compound & case & method & net intrinsic atomic orbital charge of the outer-sphere water molecules [e] \\
\hline
aqueous [WO(C4H4O6)(OH)2(H2O)] & octahedral, singlet, ligand bound by 1 alcohol O and 1 carboxyl O, protonated at alcohol O and carboxyl O; ligand, in any protonation state: L-tartrate & ωB97M-V/SMD//B3LYP-D4 with 12 explicit outer waters & 0.26 \\